Simulation summary

When a neutral vacancy on the nickel sublattice (V(Ni)) in delta-Al₃Ni₂ (Al-rich case, periodic cell with 30 atoms) is calculated with LDA (remark: doubtful: it includes the strain energy of another functional's geometry), the formation energy is 0.61 eV.
We ran PET-MAD-S 1.6 (machine-learned potential) on a neutral nitrogen interstitial (Nᵢ) in rock-salt TiN (Ti-rich case, periodic cell with 54 atoms) and found that its formation energy is 8.20 eV.
We ran LDA on a neutral Ti-on-Zr antisite in ZrTiN in Pmn21 (24-atom cell, from the pure elements) (remark: doubtful: it includes the strain energy of another functional's geometry) and found that its formation energy is 0.20 eV.
When a neutral interstitial lithium atom (Liᵢ) in Ti₃N₂O₃ in Cmcm (48-atom supercell, referenced to the pure elements) is calculated with GGA-PBE (remark: doubtful: it includes the strain energy of another functional's geometry), the formation energy is -1.36 eV.
We ran LDA on a neutral vacancy on the oxygen sublattice (V(O)) (site 6 of 6) in ordered Hf₀.₂₅Zr₀.₇₅O₂ in Pmm2 (24-atom supercell, referenced to the pure elements) and found that its formation energy is 6.65 eV.
When a neutral vacancy on the oxygen sublattice (V(O)) in O3-NaScO₂ (28-atom supercell, referenced to the pure elements) is calculated with BLYP (remark: doubtful: it includes the strain energy of another functional's geometry), the formation energy is 6.93 eV.
When a neutral vacancy on the sulfur sublattice (V(S)) in Zr₂CS MAX phase (32-atom supercell, referenced to the pure elements) is calculated with AM05 (remark: doubtful: it includes the strain energy of another functional's geometry), the formation energy is 4.11 eV.
When a neutral titanium interstitial (Tiᵢ) in benitoite-type BaTiSi₃O₉ (28-atom supercell, referenced to the pure elements) is calculated with GGA-PBEsol, the formation energy is 3.94 eV.
We ran vdW-DF-cx on a neutral Sn interstitial in Ge7Sn in P3m1 (32-atom cell, Ge-rich) (remark: doubtful: it includes the strain energy of another functional's geometry) and found that its formation energy is 1.71 eV.
We ran r²SCAN on a neutral vacancy on the silicon sublattice (V(Si)) in ZrSiC₂ in R3m (64-atom supercell, referenced to the pure elements) and found that its formation energy is 6.83 eV.
We ran r2SCAN+SOC on a neutral carbon interstitial (Cᵢ) in Zr₂W₂C₃ in R3m (28-atom supercell, referenced to the pure elements) (remark: doubtful: it includes the strain energy of another functional's geometry) and found that its formation energy is 0.32 eV.
We ran r2SCAN+SOC on a neutral vacancy on the hafnium sublattice (V(Hf)) in HfZrTiN₃ in Imm2 (30-atom supercell, referenced to the pure elements) (remark: doubtful: it includes the strain energy of another functional's geometry) and found that its formation energy is 2.19 eV.